Al3 Ir1 Sc1 Sn2 Y2 in Amm2
functional: DFT (r2SCAN)
near-Fermi-level density of states (DOS, window half-width ≈ 0.2 eV): 0.261 states/eV per atom

Cr2 Si2 Y1 in I4/mmm, (001) biaxial strain, ε = +1%
functional: DFT (PBEsol)
near-Fermi-level density of states (DOS, window half-width ≈ 0.2 eV): 0.455 states/eV per atom
maximum site-projected spin moment: 1.932 Bohr magnetons
total energy per atom referenced to zero strain: 2.136 meV atom⁻¹
mean biaxial stress (tension positive): 2.193 GPa

MgHgSe2 in C2/m
functional: DFT (PBEsol)
near-Fermi-level density of states (DOS, window half-width ≈ 0.2 eV): 0.299 states/eV per atom

Co2 La1 N1 Si1 in Cmcm
functional: revTPSS
near-Fermi-level density of states (DOS, window half-width ≈ 0.2 eV): 1.016 states/eV per atom

Sb1 Sr1 Zr1 in I4/mmm, +3.6% biaxial strain in (001), no Poisson relaxation
functional: TM
near-Fermi-level density of states (DOS, window half-width ≈ 0.2 eV): 1.026 states/eV per atom
total energy per atom referenced to zero strain: 26.70 meV atom⁻¹
mean biaxial stress (tension positive): 3.879 GPa

Ga5 Ru1 U1 in P4/mmm
functional: DFT (LDA)
remark: not the ground state
near-Fermi-level density of states (DOS, window half-width ≈ 0.2 eV): 0.923 states/eV per atom
spin polarization near E$_{F}$: -5.12 %

SrZn3Ga in I4mm, +1.5% biaxial strain in the (110) plane
functional: v2-sregTM
near-Fermi-level density of states (DOS, window half-width ≈ 0.2 eV): 0.454 states/eV per atom

Nb6 Ta1 Zr1 in Amm2, +1.2% [001]/[010] shear strain
functional: HISS
near-Fermi-level density of states (DOS, window half-width ≈ 0.2 eV): 0.988 states/eV per atom
total energy per atom referenced to zero strain: 0.211 meV atom⁻¹
shear stress: 0.370 GPa

Al1 Au2 Ba1 Sn1 in P4/nmm, pressurized to 0.5 GPa
functional: TM
near-Fermi-level density of states (DOS, window half-width ≈ 0.2 eV): 0.568 states/eV per atom

La4 P2 Se1 V1 in P2/m
functional: PBEsol+SOC
remark: not the ground state
near-Fermi-level density of states (DOS, window half-width ≈ 0.2 eV): 0.605 states/eV per atom
maximum site-projected spin moment: 2.858 Bohr magnetons
largest orbital moment magnitude on any atom: 0.040 Bohr magnetons

Sr4Ag3Sn in Pmm2, +1% biaxial strain in the (001) plane
functional: TM
near-Fermi-level density of states (DOS, window half-width ≈ 0.2 eV): 0.723 states/eV per atom

Cu2 Ga1 Sc2 in P4/mbm, [110] axis strained by +2.4%, remaining dimensions unchanged
functional: DFT (r2SCAN)
remark: doubtful
near-Fermi-level density of states (DOS, window half-width ≈ 0.2 eV): 0.683 states/eV per atom
total energy per atom referenced to zero strain: 4.477 meV atom⁻¹

Fe1 K2 O6 Ru1 in R3m, ε_[0001] = -1.5%, uniaxial
functional: OFR2
near-Fermi-level density of states (DOS, window half-width ≈ 0.2 eV): 0.271 states/eV per atom
spin polarization near E$_{F}$: -12.03 %
maximum site-projected spin moment: 1.355 Bohr magnetons

Ga3 O1 in P6$_{3}$22
functional: SCAN
near-Fermi-level density of states (DOS, window half-width ≈ 0.2 eV): 0.167 states/eV per atom

S2 Sc3 Si1 in Immm, (001) biaxial strain, ε = -0.5%
functional: hybrid DFT (HSE06)
near-Fermi-level density of states (DOS, window half-width ≈ 0.2 eV): 0.234 states/eV per atom
total energy per atom referenced to zero strain: 0.636 meV atom⁻¹
mean biaxial stress (tension positive): -1.059 GPa

Al3 Cu2 Ni1 in P4/mmm
functional: WC
near-Fermi-level density of states (DOS, window half-width ≈ 0.2 eV): 0.212 states/eV per atom

La3LuPt4Sn2 in Amm2
functional: DFT (PBEsol)
near-Fermi-level density of states (DOS, window half-width ≈ 0.2 eV): 0.549 states/eV per atom

Ta2Cr3Cu in R-3m
functional: DFT (LDA)
near-Fermi-level density of states (DOS, window half-width ≈ 0.2 eV): 0.968 states/eV per atom

Co7 Cr1 in P4/mmm, +3% biaxial strain in (001), no Poisson relaxation
functional: DFT (PBEsol)
remark: doubtful
near-Fermi-level density of states (DOS, window half-width ≈ 0.2 eV): 1.242 states/eV per atom
spin polarization near E$_{F}$: -67.63 %
maximum site-projected spin moment: 1.834 Bohr magnetons
total energy per atom referenced to zero strain: 27.25 meV atom⁻¹
mean biaxial stress (tension positive): 12.92 GPa

Nb7 V2 in C2/m, pressurized to 2 GPa
functional: DFT (r2SCAN)
near-Fermi-level density of states (DOS, window half-width ≈ 0.2 eV): 1.510 states/eV per atom

As4 B2 In3 Sb1 in Imm2, [100] axis strained by -3.6%, remaining dimensions unchanged
functional: DFT (r2SCAN)
near-Fermi-level density of states (DOS, window half-width ≈ 0.2 eV): 0.121 states/eV per atom
longitudinal stress in uniaxial tension (+) or compression (−): -3.647 GPa

Cr1 Ir2 in Cmcm
functional: hybrid DFT (HSE06)
near-Fermi-level density of states (DOS, window half-width ≈ 0.2 eV): 0.553 states/eV per atom

Al1 Pd2 Pt1 in Fmmm, ε_[100] = +2%, uniaxial
functional: r²SCAN-L
near-Fermi-level density of states (DOS, window half-width ≈ 0.2 eV): 0.529 states/eV per atom

Al1 Ge1 Hf1 in Cmcm, (001) biaxial strain, ε = -1.5%
functional: LDA (VWN)
near-Fermi-level density of states (DOS, window half-width ≈ 0.2 eV): 0.439 states/eV per atom

Ta1 W1 Zr1 in Imma
functional: rev-vdW-DF2
near-Fermi-level density of states (DOS, window half-width ≈ 0.2 eV): 1.133 states/eV per atom

ordered CoGa$_{0.8}$Al$_{0.2}$ in P4/mmm, ε_[110] = -1.5%, uniaxial
functional: r²SCAN+rVV10
remark: doubtful: the average over energy may be far from the value at the Fermi level itself, and can even change the other way
near-Fermi-level density of states (DOS, window half-width ≈ 0.2 eV): 0.532 states/eV per atom

infinite-layer LaNiO$_{2}$, pressurized to 5 GPa
functional: OFR2
near-Fermi-level density of states (DOS, window half-width ≈ 0.2 eV): 0.256 states/eV per atom
average band velocity magnitude at E$_{F}$: 4.298 10⁵ m/s
spin polarization near E$_{F}$: -15.03 %
maximum site-projected spin moment: 0.638 Bohr magnetons

Ir1 Ti4 Zr1 in C2/m, (001) biaxial strain, ε = +0.75%
functional: DFT (LDA)
near-Fermi-level density of states (DOS, window half-width ≈ 0.2 eV): 1.188 states/eV per atom

RuAl2 in Fm-3m
functional: SCAN
near-Fermi-level density of states (DOS, window half-width ≈ 0.2 eV): 0.385 states/eV per atom
average band velocity magnitude at E$_{F}$: 8.080 10⁵ m/s

Ir2 Ni1 Pt1 in I-4m2
functional: optB88-vdW
remark: doubtful: the average over energy may be far from the value at the Fermi level itself, and can even change the other way
near-Fermi-level density of states (DOS, window half-width ≈ 0.2 eV): 1.188 states/eV per atom

Co4 Ga3 Zn1 in R-3m
functional: DFT (r2SCAN)
near-Fermi-level density of states (DOS, window half-width ≈ 0.2 eV): 0.303 states/eV per atom

ordered Cd$_{0.8}$Hg$_{0.2}$Se$_{0.2}$Te$_{0.8}$ in I4mm
functional: DFT (LDA)
near-Fermi-level density of states (DOS, window half-width ≈ 0.2 eV): 0.423 states/eV per atom